Simulation summary

| crystal | space group | system | method | remark | result |
|---|---|---|---|---|---|
| B-Nb2O5 | C2/c | interstitial K | r2SCAN meta-GGA | - | distance from the K atom to its nearest neighbour, O (charge +1) 2.23 Å |
| ferroelectric LiNbO3 | R3c | K on Nb's site | HSE06 hybrid DFT | - | distance from the K atom to its nearest neighbour, O (charge +4) 2.54 Å; displacement of the K atom from the lattice site (charge +4) 0.49 Å; distance from the K atom to its nearest neighbour, O (charge +2) 2.58 Å; displacement of the K atom from the lattice site (charge +2) 0.41 Å; distance from the K atom to its nearest neighbour, O (charge 0) 2.39 Å; displacement of the K atom from the lattice site (charge 0) 0.44 Å |
| HfZrO4 | P21 | interstitial K, an ordered alloy | HSE06 hybrid DFT | this charge state isn't settled | distance from the K atom to its nearest neighbour, O (charge -1) 2.27 Å; distance from the K atom to its nearest neighbour, O (charge -4) 2.23 Å; distance from the K atom to its nearest neighbour, O (charge -5) 2.23 Å |